DFT results

4H-SiC (P63mc) with Zn on 2.78% of the C sites (1.3×10²¹ cm⁻³), periodic array of neutral dopants, site beside 4 Si (hexagonal), at the undoped r2SCAN lattice, site symmetry 3m, no spin-orbit coupling | TASK on r²SCAN geometries (remark: not checked against measurements; another form is close in energy, and other methods may prefer it) | computed band center of the third-lowest majority-spin impurity band in the gap above the VBM 2.03 eV | computed bottom of the third-lowest majority-spin impurity band in the gap (above the valence band edge) 1.64 eV | computed top of the third-lowest majority-spin impurity band in the gap (above the valence band edge) 2.34 eV | band filling of the third-lowest majority-spin defect band in the gap 30 % | share on Zn of the third-lowest majority-spin impurity band in the gap 29 % | share on Zn's neighbors of the third-lowest majority-spin impurity band in the gap 29 %